{"formula": "trigonal ordered In0.5Al0.5P0.5Sb0.5(11-20) surface", "sg": "P3m1, No. 156", "case": "slab thickness = 10.6 Å", "xc": "GGA-PBEsol", "calculated E_gap [eV]": 0.80}
{"formula": "orthorhombic O3SrZr", "sg": "Pmc21, No. 26", "xc": "r2SCAN meta-GGA", "calculated E_gap [eV]": 3.81}
{"formula": "tetragonal Mo2RhV3", "sg": "P4/mmm, No. 123", "xc": "HSE12", "calculated E_gap [eV]": 0.00}
{"formula": "rhombohedral ordered CrTa0.5Nb0.5C2(11-20) surface", "sg": "R-3m, No. 166", "case": "slab thickness = 7.7 Å", "xc": "r2SCAN meta-GGA", "calculated E_gap [eV]": 0.00}
{"formula": "LaRu2NiGa4", "sg": "R-3m", "case": "(10-10) surface, 6.0 Å film", "xc": "r²SCAN+rVV10", "calculated E_gap [eV]": 0.00}
{"formula": "tetragonal GeHfV(100) surface", "sg": "P4/nmm, No. 129", "case": "slab thickness = 3.7 Å", "xc": "HSE06 hybrid DFT", "calculated E_gap [eV]": 0.00}
{"formula": "CN", "case": "film with its surfaces parallel to the (010) planes, approximately 11 Å thick", "xc": "HISS", "calculated E_gap [eV]": 0.00}
{"formula": "rhombohedral ordered Mg0.2Cd0.4Zn0.4Se(11-20) surface", "sg": "R3m, No. 160", "case": "slab thickness = 6.2 Å", "xc": "HSE03", "calculated E_gap [eV]": 2.52}
{"formula": "tetragonal Ir4PdSc5(110) surface", "sg": "P4/mmm, No. 123", "case": "slab thickness = 6.7 Å", "xc": "BEEF-vdW", "calculated E_gap [eV]": 0.00}
{"formula": "Cr3Mn4", "sg": "I4/mmm", "case": "(001) surface, 9.7 Å film", "xc": "HSE06 hybrid DFT", "calculated E_gap [eV]": 0.00}
{"formula": "trigonal Ag3Co2Cu(11-20) surface", "sg": "P3m1, No. 156", "case": "slab thickness = 8.1 Å", "xc": "HSE06 hybrid DFT", "calculated E_gap [eV]": 0.00}
{"formula": "tetragonal AuPdZr4(110) surface", "sg": "P4/mmm, No. 123", "case": "slab thickness = 4.7 Å", "xc": "HSE06 hybrid DFT", "calculated E_gap [eV]": 0.00}